First-principles data

## amorphous indium gallium zinc oxide with an atomic ratio of In:Ga:Zn = 2:3:1, Ga atom (bonded to 4 O at 1.81 to 1.86 Å), pristine structure from quench run 5
r²SCAN with semicore states results
remark: such values missed their lab check; a learned potential made the glass
⁷¹Ga QCC (C_Q): 14.7 MHz